{"compound": "glassy GeSe", "system": "reaction Ge-Ge + H2O → Ge-OH + H-Ge of one molecule with one Ge-Ge bond, at a 2.5 Å bond chosen as representative, where the Ge under attack is bound to 2 Se and 2 Ge and the departing Ge to 2 Se and 2 Ge, the latter's back bonds at 92°, 99° and 144° to the bond", "method": "PBE0-D3(BJ) on r2SCAN+rVV10 geometries", "remark": "the same calculation in r2SCAN+rVV10 missed its lab check on reaction energies; a learned potential made the glass", "reaction energy ΔE referenced to the isolated molecule and the bare glass, negative if favorable [eV]": 0.73}
{"compound": "the reaction SiH2Cl2* → SiHCl2* + H* on Ni/Si-terminated NiSi(111) precovered with 1.3 iPr-amd per nm²", "system": "1.54 nm² cell, iPr-amd: N,N'-diisopropylacetamidinate", "method": "r2SCAN+rVV10//rev-vdW-DF2", "remark": "not checked against measurements", "reaction energy for separately adsorbed reactants and products [eV]": -1.30}
{"compound": "clean InP(110) surface", "system": "reaction As (adatom) + P (top layer) → As (top layer) + P (adatom) (an adatom's exchange into the top layer), lateral cell area of 1.47 nm²", "method": "HSE06-D3(BJ)//r2SCAN+rVV10", "remark": "not checked against measurements", "reaction energy [eV]": 0.15}
{"compound": "bare r-TiO₂(110) (r = rutile)", "system": "ligand transfer O* + PCl3 → O-PCl2* + Cl*, which hands Cl to a top Ti atom (originally bonded to 5 O), A = 1.15 nm² per surface cell", "method": "r2SCAN+rVV10", "remark": "not checked against measurements; sensitive to the slab's thickness", "reaction energy from the separated reactants to the product, at the best site found [eV]": -2.09}
{"compound": "the reaction Al(N(CH3)2)Br2* → AlBr2* + N(CH3)2* on Al-terminated D023-ZrAl3(110)", "method": "rev-vdW-DF2", "remark": "this method puts whole depositions too far uphill", "reaction energy for separately adsorbed reactants and products [eV]": -0.01}
{"compound": "SiH₄(a) + I(a) → SiH₃(a) + HI(a) on Mo₅Si₃(110) (Si-terminated)", "method": "RPBE//rev-vdW-DF2", "remark": "not checked against measurements", "reaction energy for separately adsorbed reactants and products [eV]": 1.26}
{"compound": "reaction SiH3CH3* → SiH2CH3* + H* on Si-terminated MnP-type RhSi(011) (axes b < a < c) precovered with 4.4 PF3 per nm²", "system": "lateral cell area: 1.58 nm²", "method": "RPBE//rev-vdW-DF2", "remark": "not checked against measurements", "reaction energy for separately adsorbed reactants and products [eV]": 0.45}
{"compound": "Si(100)-(2×1):F with one F on each dimer atom", "system": "etch step (*Ge)2(*GeF)SiF + F(g) → (*Ge)(*GeF)SiF2 + *Ge• (F• breaking the Si-Ge back bond, from the Si side; Ge in place of three of the site's Si neighbours), A = 1.18 nm² per surface cell", "method": "rev-vdW-DF2//r2SCAN+rVV10", "remark": "not checked against measurements; its electronic state is in doubt", "ΔE from the separated reactants to the product [eV]": -4.08}